Computed values

| Compound | Space group | System | Method | Result |
|---|---|---|---|---|
| MgB<sub>4</sub>O<sub>7</sub> | Cmcm | (110) surface plane, BO-terminated, with 3 O beneath | r2SCAN meta-GGA | Δz of surface O (positive away from the slab center) -0.03 angstrom; Δz of surface B (positive away from the slab center) -0.34 angstrom |
| Sr<sub>2</sub>PdSb<sub>2</sub> | C2/m | (001) surface plane, Sb-terminated, with Sr beneath | r2SCAN+rVV10 | Δz of surface Sb (positive away from the slab center) 0.06 angstrom |
| tetragonal WO3 | P4/ncc | (102) surface, ending in O over O and W | r2SCAN meta-GGA | Δz of surface O (positive away from the slab center) 0.42 angstrom |
| β-B<sub>2</sub>O<sub>3</sub> | Cmc2<sub>1</sub> | (110) surface plane, BO-terminated, with O beneath | r2SCAN meta-GGA | Δz of surface B (positive away from the slab center) -0.34 angstrom; Δz of surface O (positive away from the slab center) -0.07 angstrom |
| Er6CoBr10 | P-1 | (011) surface, ending in Br over Br (out of ErBr), Br, Er (out of ErBr), Er and ErBr | r2SCAN+rVV10 | Δz of surface Br (positive away from the slab center) 0.04 angstrom |
| Cs<sub>3</sub>AlTe<sub>3</sub> | P2<sub>1</sub>/c | (10-1) surface plane, Te-terminated, with Cs, Cs, Cs and Al beneath | r2SCAN+rVV10 | Δz of surface Te (positive away from the slab center) -0.02 angstrom |
| Rb<sub>3</sub>BAs<sub>2</sub> | C2/c | (11-1) surface plane, Rb-terminated, with As beneath | r2SCAN+rVV10 | Δz of surface Rb (positive away from the slab center) -0.27 angstrom |
| LiIO<sub>4</sub> | P2<sub>1</sub>/c | (10-1) surface plane, terminated by half a layer of O, with half a layer of O, O, O, I, 2 Li, I, O, O, 2 O, 2 O and O beneath | r2SCAN meta-GGA | Δz of surface O (positive away from the slab center) 0.11 angstrom |